Compound, Symmetry, Case, Theory, Remark, Result
SiO2 on strain-relaxed Si0.5Ge0.5(001), -, O atom (bonded to 2 Si at 1.61 to 1.63 Å with an angle of 136°; 3.3 Å from the defect's centre; 1.4 Å into the amorphous SiO2 from the interface) at a Ge dangling bond (backed by two Si and one Ge) (charge 0; spin moment 1 μB; 0.9 Å into the Si0.5Ge0.5 from the interface) in a stack, HSE06 ΔSCF, atoms' shifts narrowly missed their lab check; one small model of the interface; the alloy is an ordered stand-in; the mean of any spin-split line, core-level O 1s binding-energy shift (relative to the mean line inside the amorphous SiO2 without the defect) -0.67 eV
an α-In2Se3-type monolayer of AlInS2Se (S-Al-Se-In-S from the bottom), -, "relaxed from a polar start, fourfold metal below and sixfold above", r2SCAN+rVV10, not checked against measurements; another form is lower than the polar one, valence band maximum relative to the vacuum above (at 0.12 of the way from Γ to M) -6.835 eV; conduction band minimum relative to the vacuum above (at M) -5.209 eV
post-reaction complex for the gas-phase ligand metathesis ReCl5 + SiH(CH3)3 → ReHCl4 + SiCl(CH3)3, -, triplet, ωB97M-V//ωB97X-D3(BJ) (ωB97X-V for some structures), not checked against measurements; strong spin-orbit coupling is left out, enthalpy at 298 K relative to the separated reactants -95.0 kJ/mol
wurtzite AlN, P63mc, "Mg on Al's site next to Zr on Al's site, charge +1, spin 1/2, about Cs symmetry, nucleus: Al with 4 N at 1.89 to 1.90 Å, 2.85 Å from the atom with the most spin", HSE06 hybrid DFT, "rough, as it's sensitive to the k-mesh; the isotropic part lacks core polarization", principal ²⁷Al hyperfine value (smallest in size) 8.56 MHz; principal ²⁷Al hyperfine value (middle in size) 8.56 MHz; principal ²⁷Al hyperfine value (largest in size) 9.89 MHz
alpha-cristobalite SiO2 (101) surface carrying 4.9 × 10¹⁴ single silanols/cm², -, "band of the bend of SiH bonded to two N and O (the lower in wavenumber of 2 such; one mode per cell) at the reacting site after the step O-SiMe3* + SiH(NMe2)3 → O-SiH(NMe2)2* + SiMe3(NMe2) (earlier: SiMe3(NMe2) binds at O-H and loses NMe2 as HNMe2), 1.6 nm² cell", DFT (PBEsol), such values missed their lab check in r2SCAN+rVV10; the product may have lower forms, harmonic wavenumber 794 cm-1
bare monoclinic-phase ZrO2 (-111) substrate, -, "Ti atom (in I3Ti; bonded to 3 I, and to 2 O of the surface) of reacted TiI4 (split into I3Ti (on O and Zr) and I (on Zr)), coverage 0.75 per nm²", PBEsol ΔSCF on r2SCAN+rVV10 geometries, "its lab check passed, but had no case like this; its calibration, in a metal, may not carry over; other products may be lower; less sure, as electrons probably drifted into a level that the hole pulls down; less sure for a transition metal in a compound", "core-level Ti 2p3/2 binding energy (from the vacuum level of the adsorbate-free surface, calibrated to one measured line) 461.78 eV"
"Al(CH3CH(CH2)CH3)2Cl adsorbed on a (100)-oriented, aluminum-terminated NiAl substrate", -, -, RPBE//rev-vdW-DF2, the same calculation in rev-vdW-DF2 missed its lab check on binding energies, harmonic free energy of adsorption at 10 Pa (200 °C) 0.67 eV; harmonic free energy of adsorption at 10 Pa (300 °C) 0.96 eV; harmonic free energy of adsorption at 10 Pa (400 °C) 1.26 eV
the gas-phase ligand exchange GaH2(C2H5) + SiH4 → GaH3 + SiH3CH2CH3, -, -, ωB97X-D3(BJ), -, reaction entropy at 298 K and 1 bar -1.7 J/(mol K); zero-point contribution to the reaction enthalpy 0.4 kJ/mol
clean Co(0001), -, "reaction F* + SiF3* → SiF4 (ligand's removal by a reducing agent's fragment; following SiF4 → SiF3* + F*; the grafted Si is bonded to one Co of the surface), 0.84 nm² cell", rev-vdW-DF2//r2SCAN+rVV10, not checked against measurements, activation barrier 0.57 eV; reverse barrier (from the adsorbed products) 0.03 eV
alpha-aluminum oxide, "R-3c, rhombohedral", "Ir_Al defect, charge -2, spin 1, about C3 symmetry, nucleus: Al with 6 O at 1.91 to 1.93 Å, 2.7 Å from the atom with the most spin", DD-PBE0 on HSE06 geometries, this charge is never the stable one, quadrupole coupling eQVzz/h of ²⁷Al 1.82 MHz; net spin on the atom (in its Voronoi cell) -0.004 electrons
Al(C2H5)3 adsorbed on Al-terminated RuAl(100) precovered with 2.5 Me-amd per nm², -, "1.61 nm² cell, Me-amd: N,N'-dimethylacetamidinate", optB88-vdW//rev-vdW-DF2, the same calculation in rev-vdW-DF2 missed its lab check on clean surfaces, adsorption energy (negative if bound) -1.11 eV
the gas-phase protolysis MoCl2F4 + HCl → MoCl3F3 + HF, -, -, transition-state theory with Eckart tunneling on CCSD(T)//ωB97X-D3(BJ), "the same calculation in ωB97M-V missed its lab check on rates; its basis overbinds saddles with such heavy atoms, so the barrier is probably too low", "log10 of the rate constant in cm³ molecule⁻¹ s⁻¹ (100 °C, high-pressure limit) -26.1; log10 of the rate constant in cm³ molecule⁻¹ s⁻¹ (200 °C, high-pressure limit) -23.5; log10 of the rate constant in cm³ molecule⁻¹ s⁻¹ (300 °C, high-pressure limit) -21.7; log10 of the rate constant in cm³ molecule⁻¹ s⁻¹ (400 °C, high-pressure limit) -20.4"
rutile TiO2 with 1 Ce for Ti in 16 formula units, -, "stress-free, space group Cm, the ideal rutile cell's axes a ≤ b", DFT (PBEsol), not checked against measurements; the rutile cell can't hold a distortion that may lower it; its symmetry isn't settled, lattice constant a 4.622 Å; lattice constant b 4.622 Å; lattice constant c 2.993 Å; volume per formula unit 31.97 Å³; largest deviation of a cell angle from 90° 0.5 degrees
"anatase TiO2(101), bare", -, "reaction SiH2Cl2 → SiH2Cl* + Cl* (dissociative adsorption), 1.16 nm² cell", HSE06-D3(BJ)//r2SCAN+rVV10, -, "calculated gap of the thin slab with its surface states (before the step) 4.04 eV; highest occupied level of the slab (before the step, relative to vacuum) -8.58 eV; lowest unoccupied level of the slab (before the step, relative to vacuum) -4.54 eV"
tungsten deposition via W(C6H6)2(g) → W(s) + 2 C6H6(g), -, -, optB88-vdW//rev-vdW-DF2, "this method missed its lab check, putting depositions too far uphill", electronic reaction energy -2.61 eV; reaction free energy with each gas at 1 bar (200 °C) -3.34 eV; reaction free energy with each gas at 1 bar (300 °C) -3.49 eV; reaction free energy with each gas at 1 bar (400 °C) -3.65 eV
a single Hf adatom on Rh(100), -, -, transition-state theory on RPBE with r2SCAN+rVV10's prefactor, "the same calculation in r2SCAN+rVV10 missed its lab check on barriers; the prefactor is assumed, and may be tenfold off", rate per path of exchange with a surface atom (25 °C) 6.5e-10 s⁻¹; rate per path of exchange with a surface atom (100 °C) 1.3e-05 s⁻¹; rate per path of exchange with a surface atom (250 °C) 1.1 s⁻¹; rate per path of exchange with a surface atom (400 °C) 560 s⁻¹
Ge(100)-(2×1) surface with one OH and one H per dimer (all OH on the same side of the dimer row), -, "etch step (*Ge)2(*GeH)Ge(OH) + HCl(g) → (*Ge)(*GeH)GeCl(OH) + *GeH (HCl breaking the Ge-Ge back bond), at the Ge that starts bonded to O at 1.80, Ge at 2.44, Ge at 2.45 and Ge at 2.52 Å, whose 2.45 Å bond breaks, 1.28 nm² cell", RPBE//r2SCAN+rVV10, not checked against measurements, "reaction energy (from the separated reactants to the product) 0.39 eV; reaction energy (from the separated reactants to the product, at the best site found) 0.32 eV"
"HF/Si0.5Ge0.5(100)-p(2×2) (buckled dimers) at 0.8 HF nm⁻², from the clean surface", -, 1.23 nm² cell, r2SCAN+rVV10, from a provisional projection; one random arrangement of the alloy, mean ICOHP of the intact back bonds to Si before the modification (surface Ge bonded to 1 H of the added atoms) -4.84 eV; mean ICOHP of the intact back bonds to Si after the modification (surface Ge bonded to 1 H of the added atoms) -5.18 eV
dissociation of adsorbed HCHO into adsorbed CH2 and O on Br-precovered Mo(110) (6.2 Br atoms per nm²), -, 1.12 nm² cell, harmonic transition-state theory on optB88-vdW//rev-vdW-DF2, the same calculation in rev-vdW-DF2 missed its lab check on clean surfaces' barriers; any barrier to entering the layer is left out, "log10 of the reaction probability per collision from the gas (300 °C, if the layer doesn't block it) 0.0"
polar orthorhombic (Pca21) ZrO2 with S on 1.56% of the anion sites, -, "stress-free, Zr32O63S cell, single domain, axis 1 the long one and 3 along the polarization as counted from fluorite", r2SCAN meta-GGA, not checked against measurements, "piezoelectric constant d33 -2.3 pm/V; piezoelectric constant d31 -3.7 pm/V; piezoelectric constant d32 -3.2 pm/V; piezoelectric constant d15 -3.8 pm/V; piezoelectric constant d24 9.1 pm/V; piezoelectric constant d33,f of a clamped film (along c) -4.37 pm/V"
a-InGaZnO (In:Ga:Zn = 1:1:4), -, "O atom (bonded to 1 In and 3 Zn; 3.69 Å from the defect) at interstitial H (charge -1; as a hydroxyl; nearest metals Zn at 2.3 Å, Zn at 2.7 Å, Zn at 2.7 Å, Ga at 2.8 Å and In at 2.8 Å)", r2SCAN meta-GGA, "not checked against measurements; a learned potential made the glass; metals trap two of the electrons, and in HSE06 such forms are almost never as stable as charge +1; includes a lasting rearrangement of the glass; without the cell's charged background, about 0.2 eV higher per unit of positive charge; with the core hole its sign may differ", initial-state O 1s binding-energy shift (relative to its element's mean in the defect-free film) 0.18 eV; initial-state O 1s binding-energy shift (relative to the same atom without the defect) -0.05 eV
β-gallium(III) oxide, "C2/m, monoclinic", "Hf_Ga-Mg_Ga complex, charge +1, spin 1/2, on the Ga site with 6 O at a mean 2.00 Å and the Ga site with 6 O at a mean 2.00 Å, about C1 symmetry, nucleus: O with 3 Ga at 1.84 to 1.96 Å, 3.03 Å from the atom with the most spin", HSE06 hybrid DFT, -, net p spin on the atom (in its PAW sphere) 0.020 electrons
"bare θ-TaN(0001), ending in Ta", -, "C atom (in C4H12NSi; bonded to 3 H and Si, and to Ta of the surface) of reacted SiMe3(NMe2) (split into C4H12NSi (on Ta), CH2 (on Ta) and H (on Ta)), coverage 1.12 per nm²", r2SCAN on r2SCAN+rVV10 geometries, "the surface is metastable, as it has a lower form; other products may be lower", "Bader charge of C (ground state) -0.79 e; Bader charge of C (with the core hole, counting its charge) -1.44 e; adsorbate's gain of Bader electrons with the core hole (which overstates the charge transfer) 0.64"
MgO (magnesium oxide), -, "F_O-Ti_Mg complex, charge +1, spin 1, about C4v symmetry, nucleus: O with 5 Mg at 2.05 to 2.11 Å and 1 Ti at 2.16 Å, 2.16 Å from the atom with the most spin", r2SCAN on HSE06 geometries, in a test radical the isotropic part was over 25% off the all-electron value, isotropic ¹⁷O hyperfine coupling a -2.42 MHz; axial ¹⁷O hyperfine coupling b (A∥ = a + 2b) 1.77 MHz
"strontium-doped ZrO2 in the polar Pca2_1 phase, Sr on 6.25% of cation sites with compensating V_O on 3.12% of O sites", -, "clamped to the polar phase's (001) plane at -2% biaxial strain, in its own lowest orientation, one quasi-random Zr30Sr2O62 cell", r2SCAN+rVV10, -, effective coordination number of Sr 6.1; mean bond length of Sr 2.456 Å; effective coordination number of Zr 6.5; mean bond length of Zr 2.136 Å; effective coordination number of O 3.3; mean bond length of O 2.139 Å
Pca2₁ ZrO2 with Sr on 6.25% and W on 6.25% of the cation sites, -, "stress-free, one quasi-random Zr28Sr2W2O64 cell", DFT-LDA, not checked against measurements, mean optical permittivity 5.57
the aqueous reaction SiHF(SiH3)2 + NH2OH → SiHF(ONH2)(SiH3) + SiH4, -, "undissociated molecules at 1 mol/L in pure water, no explicit solvent", DLPNO-CCSD(T)/CBS//B3LYP-D4 plus ωB97M-V/SMD solvation, checked against only a few measurements, Gibbs energy of reaction at 25 °C -97.5 kJ/mol
monoclinic HfO2, P21/c, "Zr on Hf's site next to interstitial N, charge 0, spin 1/2, about C1 symmetry, nucleus: Hf with 7 O at 2.07 to 2.29 Å and 1 N at 2.21 Å, 2.21 Å from the atom with the most spin", HSE06 hybrid DFT, this charge is never the stable one; the isotropic part lacks core polarization, isotropic ¹⁷⁷Hf hyperfine coupling a -11.9 MHz; axial ¹⁷⁷Hf hyperfine coupling b (A∥ = a + 2b) -0.20 MHz
amorphous InZnO_x (In/Zn = 1/2), -, "Zn atom (bonded to 5 O; 2.35 Å from the defect) at interstitial H (charge +1; as a hydroxyl; nearest metals Zn at 2.4 Å, Zn at 2.5 Å, Zn at 2.5 Å, In at 2.6 Å and Zn at 2.6 Å)", r2SCAN meta-GGA, "such values missed their lab check; a learned potential made the glass; the sign means little, as η is near 1", quadrupole coupling C_Q of ⁶⁷Zn -22.0 MHz; field-gradient asymmetry η 0.90
cubic diamond (carbon), -, "Nb_C defect, net spin 0 μB at charge +1 and 1 μB at charge 0", DD-r2SCAN, "other motions may carry the capture; such barriers missed their lab check, and real ones can be far lower", Marcus capture barrier (electron capture at charge +1) 2.09 eV; Marcus capture barrier (hole capture at charge 0) 1.29 eV
self-supported h-BN sheet one atomic layer thick, -, "recoil ejection of N from the surface, kick along the outward normal to the N atom, which has 3 N-B bonds to the surface and is outermost, 4.06 nm² cell at 0 K, one trajectory after a recoil of 20.66 eV", r2SCAN molecular dynamics, -, gain in potential energy (at 3.23 fs) 1.37 eV; gain in potential energy (at 6.7 fs) 5.18 eV; gain in potential energy (at 10.05 fs) 8.46 eV; gain in potential energy (at 15.08 fs) 11.55 eV; gain in potential energy (at 21.88 fs) 15.03 eV; gain in potential energy (at 29.51 fs) 16.63 eV
atomic H adsorbed on Ni/Si-terminated NiSi(111) precovered with 1.9 (EtCp) per nm², -, 1.54 nm² cell, optB88-vdW//rev-vdW-DF2, the same calculation in rev-vdW-DF2 missed its lab check on clean surfaces; the clean surface's cell may differ in width, change in adsorption energy from the clean surface (positive if weaker) 0.00 eV